Computed values

When the band of the antisymmetric C-H stretch of CH3 bonded to N (the higher in wavenumber of 2 such; 5 modes per cell) at the reacting site after the step Mg-O-H* + Hf(NMe2)4 → Mg-O-Hf(NMe2)3* + HNMe2 (earlier: MgCp2 binds at O-H and loses Cp as CpH, then H2O replaces the grafted group's Cp with OH, releasing CpH) on α-cristobalite SiO2(101) with 4.9 single silanols per nm² (1.6 nm² cell) is calculated with r²SCAN+rVV10 (remark: the product may have lower forms), the mean length of the bonds involved in the stretch is 1.095 Å and the bond-parallel Cartesian force constant k_∥ between the two bonded atoms is 29.2 eV/Å².